La3Pt in Cmcm; DFT-r2SCAN; states at Fermi level with spin-orbit coupling 1.30 per eV per atom; cohesive energy with spin-orbit coupling 4.83 eV/atom